Calculated properties

* monoclinic hafnium oxide, Bi replacing Hf, charge state -1: r2SCAN (remark: such values missed their lab check, which had only other elements; the frozen core may make Hf's shifts 10 to 20% too large) initial-state Hf 4f binding-energy shift from the perfect crystal (one atom 3.3 Å from the defect's centre) -0.23 eV, initial-state Hf 4f binding-energy shift from the perfect crystal (mean over 3 atoms 3.5 Å from the defect's centre, the lower in value of 2 sorts there) -0.24 eV, initial-state Hf 4f binding-energy shift from the perfect crystal (mean over 2 atoms 3.5 Å from the defect's centre, the higher in value of 2 sorts there) -0.20 eV, initial-state Hf 4f binding-energy shift from the perfect crystal (one atom 3.6 Å from the defect's centre) -0.22 eV, initial-state Hf 4f binding-energy shift from the perfect crystal (one atom 3.9 Å from the defect's centre) -0.27 eV